As_Si substitutional defect at the (112) symmetric [1-10]-tilt grain boundary in C11b WSi2, one impurity atom per 0.82 nm² by RPBE (remark: not checked against measurements; the solute relaxes over 1 Å off that site) → segregation energy at the most stable site, relative to a substitutional site in bulk WSi2 (negative = favorable segregation) -0.75 eV